TaN (P-62m), (10-10) surface, 7.6 Å film
functional: GGA-PBE
avg. NN distance rNN: 2.095 Å
film thickness (nucleus to nucleus): 5.632 Å
closest atom–atom distance: 2.058 Å

(10-10) Mg5In surface (P-62m, hexagonal), d_slab = 14.4 Å
functional: GGA-PBEsol
avg. NN distance rNN: 3.107 Å
film thickness (nucleus to nucleus): 12.71 Å
closest atom–atom distance: 3.086 Å

palladium, (111)-oriented slab, around 13 angstroms thick, outermost palladium swapped out for platinum
functional: GGA-PBEsol
avg. NN distance rNN: 2.734 Å
vertical distance between the top and bottom atoms: 11.24 Å
shortest interatomic distance between a substituted site and the remainder of the film: 2.772 Å

(101) β-tin surface (I41/amd, tetragonal), d_slab = 5.7 Å
functional: GGA-PBE
avg. NN distance rNN: 2.965 Å
film thickness (nucleus to nucleus): 2.905 Å
closest atom–atom distance: 2.965 Å

(11-20) HfMoN2 surface (P-6m2, hexagonal), d_slab = 7.4 Å
functional: GGA-PBEsol
avg. NN distance rNN: 2.092 Å
film thickness (nucleus to nucleus): 6.037 Å
closest atom–atom distance: 2.018 Å

marcasite-type FeSe2 (Pnnm), (100) surface, 9.4 Å film
functional: DFT-LDA
remark: doubtful
avg. NN distance rNN: 2.244 Å
film thickness (nucleus to nucleus): 9.154 Å
closest atom–atom distance: 2.189 Å

gallium(II) sulfide (R-3m, rhombohedral), 2D form, 3L
functional: PBE+D3(BJ)
avg. NN distance rNN: 2.358 Å
vertical distance between the top and bottom atoms: 20.07 Å
average spacing between adjacent layers: 7.709 Å

(111) fluorite-type PtSn2 surface (Fm-3m, cubic), d_slab = 3.7 Å
functional: GGA-PBEsol
avg. NN distance rNN: 2.763 Å
film thickness (nucleus to nucleus): 1.656 Å
closest atom–atom distance: 2.763 Å

Bi2O2Te (I4/mmm), (101) surface, 11.5 Å film
functional: GGA-PBE
avg. NN distance rNN: 2.429 Å
film thickness (nucleus to nucleus): 9.843 Å
closest atom–atom distance: 2.196 Å

(100) gamma-TiCu surface, d_slab = 4.6 Å
functional: GGA-PBEsol
avg. NN distance rNN: 2.545 Å
film thickness (nucleus to nucleus): 2.932 Å
closest atom–atom distance: 2.505 Å

tungsten disilicide, (101)-oriented slab, around 9 angstroms thick, outermost silicon swapped out for arsenic
functional: GGA-PBEsol
avg. NN distance rNN: 2.577 Å
vertical distance between the top and bottom atoms: 7.995 Å
shortest interatomic distance between a substituted site and the remainder of the film: 2.614 Å

(100) PdNiGe surface (P4/nmm, tetragonal), d_slab = 5.5 Å
functional: GGA-PBE
avg. NN distance rNN: 2.411 Å
film thickness (nucleus to nucleus): 3.738 Å
closest atom–atom distance: 2.354 Å

(11-20) MgZn2S3 surface (P3m1, trigonal), d_slab = 7.7 Å
functional: GGA-PBEsol
avg. NN distance rNN: 2.291 Å
film thickness (nucleus to nucleus): 6.307 Å
closest atom–atom distance: 2.245 Å

(100) ordered PtGe0.5Si0.5 surface (Pmn21, orthorhombic), d_slab = 7.2 Å
functional: DFT-LDA
avg. NN distance rNN: 2.387 Å
film thickness (nucleus to nucleus): 5.800 Å
closest atom–atom distance: 2.324 Å

(001) strontium zirconium oxide surface (Pnma, orthorhombic), d_slab = 5.8 Å
functional: GGA-PBEsol
avg. NN distance rNN: 2.082 Å
film thickness (nucleus to nucleus): 4.720 Å
closest atom–atom distance: 1.935 Å

BiSb3S3Te3 (Cm, monoclinic), 2D form, layer count 1
functional: PBE+D3(BJ)
avg. NN distance rNN: 2.840 Å
vertical distance between the top and bottom atoms: 7.203 Å
a-axis lattice constant: 4.081 Å
length of lattice vector b: 7.038 Å

aluminum nitride, (10-10)-oriented slab, around 14 angstroms thick, outermost aluminum swapped out for indium
functional: GGA-PBE
avg. NN distance rNN: 1.906 Å
vertical distance between the top and bottom atoms: 12.11 Å
shortest interatomic distance between a substituted site and the remainder of the film: 2.089 Å

(11-20) NbBSi2 surface (R3m, rhombohedral), d_slab = 7.8 Å
functional: GGA-PBEsol
avg. NN distance rNN: 2.212 Å
film thickness (nucleus to nucleus): 6.920 Å
closest atom–atom distance: 2.060 Å

(010) Sb2STe2 surface (C2/m, monoclinic), d_slab = 4.1 Å
functional: GGA-PBE
avg. NN distance rNN: 2.610 Å
film thickness (nucleus to nucleus): 3.858 Å
closest atom–atom distance: 2.436 Å

titanium(IV) sulfide (P-3m1, trigonal), 2D form, 5L
functional: PBE+D3(BJ)
avg. NN distance rNN: 2.410 Å
vertical distance between the top and bottom atoms: 25.14 Å
average spacing between adjacent layers: 5.567 Å

(100) lithium calcium silicate surface (I-42m, tetragonal), d_slab = 5.0 Å
functional: GGA-PBEsol
avg. NN distance rNN: 1.774 Å
film thickness (nucleus to nucleus): 4.295 Å
closest atom–atom distance: 1.621 Å

PbSnTe2 (C2/m), (010) surface, 6.9 Å film
functional: GGA-PBE
avg. NN distance rNN: 3.140 Å
film thickness (nucleus to nucleus): 4.521 Å
closest atom–atom distance: 3.102 Å

(11-20) Cd2AsCl surface (P3m1, trigonal), d_slab = 8.9 Å
functional: GGA-PBEsol
avg. NN distance rNN: 2.554 Å
film thickness (nucleus to nucleus): 7.783 Å
closest atom–atom distance: 2.505 Å

ordered ZrSSe0.5Te0.5 (Pm, monoclinic), 2D form, layer count 1
functional: PBE+D3(BJ)
avg. NN distance rNN: 2.631 Å
vertical distance between the top and bottom atoms: 3.323 Å
a-axis lattice constant: 3.729 Å
length of lattice vector b: 6.478 Å

(11-20) CoNiSi4 surface (R-3m, rhombohedral), d_slab = 7.6 Å
functional: GGA-PBE
avg. NN distance rNN: 2.321 Å
film thickness (nucleus to nucleus): 5.837 Å
closest atom–atom distance: 2.294 Å

(110) cubic zinc(II) sulfide surface, d_slab = 7.6 Å
functional: GGA-PBEsol
avg. NN distance rNN: 2.265 Å
film thickness (nucleus to nucleus): 6.006 Å
closest atom–atom distance: 2.249 Å

(010) brookite titania surface (Pbca, orthorhombic), d_slab = 9.3 Å
functional: GGA-PBE
avg. NN distance rNN: 1.845 Å
film thickness (nucleus to nucleus): 8.879 Å
closest atom–atom distance: 1.788 Å

ordered In0.5Ga0.5S (P3m1, trigonal), 2D form, 3L
functional: PBE+D3(BJ)
avg. NN distance rNN: 2.443 Å
vertical distance between the top and bottom atoms: 20.73 Å
average spacing between adjacent layers: 7.892 Å

Ni2GeSi (Pmn21), (010) surface, 5.2 Å film
functional: GGA-PBEsol
avg. NN distance rNN: 2.319 Å
film thickness (nucleus to nucleus): 4.451 Å
closest atom–atom distance: 2.265 Å

(110) Mo2Co2Ni surface (I4/mmm, tetragonal), d_slab = 3.7 Å
functional: GGA-PBEsol
avg. NN distance rNN: 2.374 Å
film thickness (nucleus to nucleus): 2.013 Å
closest atom–atom distance: 2.325 Å

(010) barium pernitride surface (C2/c, monoclinic), d_slab = 4.4 Å
functional: GGA-PBEsol
avg. NN distance rNN: 1.704 Å
film thickness (nucleus to nucleus): 2.853 Å
closest atom–atom distance: 1.219 Å

(110) CSi4 surface (C2/m, monoclinic), d_slab = 7.1 Å
functional: GGA-PBE
avg. NN distance rNN: 2.072 Å
film thickness (nucleus to nucleus): 7.438 Å
closest atom–atom distance: 1.338 Å